r2SCAN predicts that potassium uranate in I4/mmm, #139 has an εs of 12. In experiments on CaMoO4 (scheelite, I41/a), the static permittivity is 9.5 (ceramic, microwave, 2% Mo excess, sintered at 1000 C). r2SCAN+D3(BJ)-ATM gives calcium molybdate in P2/c, #13 an εs of 12. r2SCAN+D4 gives the cesium gallium selenide CsGaSe₂ in C2/c, #15 an εs of 8. PBEsol predicts that Ba₂OTe in P4/nmm, #129 (+4.5% shear strain between [001] and [100]) has an εs of 17. LDA gives YCuS2 in P3m1 an εs of 15. PBEsol gives the silver aluminum gallium oxide Ag₃Al₂GaO₆ in C2/m, #12 an εs of 11. When KN3 (I4/mcm) is measured, the static permittivity is 6.9. PBEsol gives KN3 in R-3m an εs of 4. r2SCAN gives the tin tantalum niobium oxide Sn₂TaNbO₇ in Cm, #8 (+1% uniaxial strain along [001]) an εs of 32. PBEsol predicts that CdSnO3 in P21/m (-2.25% uniaxial strain along [010]) (remark: doubtful) has an εs of 10. PBEsol predicts that Lu2YBiO6 in R3 has an εs of 24. r2SCAN gives ordered Sc₀.₅In₀.₂₅Al₀.₂₅N in Pm, #6 (+1% uniaxial strain along [010]) an εs of 12. PBEsol gives YRhF6 in R-3 an εs of 6.